O vacancy near the amorphous La2O3/amorphous SiO2 interface, 4.9 Å into the amorphous La2O3 from interface 1, at a site bonded to 4 La | hybrid DFT (HSE06) (remark: one site in one model; the glass itself may hold the carrier; includes a wider rearrangement of the stack; not converged with the cell's size; this method missed its lab check) | (+1/0) charge transition level above the VBM of amorphous La2O3 3.91 eV | trap depth below the conduction band of amorphous La2O3, +1/0 transition 0.81 eV | (+1/0) charge transition level above the VBM of amorphous SiO2 6.05 eV | trap depth below the conduction band of amorphous SiO2, +1/0 transition 1.42 eV